When a Ga atom (with a share of the trapped electrons; neighbours O at 1.84, 1.88 and 1.88 Å; nearest metal In at 2.64 Å; 4.38 Å from the defect) at an O vacancy holding one H (charge -1; as H on metal; the missing O was bonded to 1 In, 1 Ga and 2 Zn; nearest metals Zn at 1.7 Å, Ga at 2.0 Å, Zn at 2.3 Å, In at 2.5 Å and Zn at 3.2 Å) in reduced-density amorphous InGaZnO4 (ρ = 4.75 g cm⁻³) is calculated with HSE06 ΔSCF on r2SCAN geometries (remark: not checked against measurements; a learned potential made the glass; it may ionize in a larger cell; metals trap two of the electrons, and in HSE06 such forms are almost never as stable as charge +1; without the cell's charged background, about 0.2 eV higher per unit of positive charge), the Ga 2p BE shift vs. mean Ga BE of the defect-free film is -1.12 eV.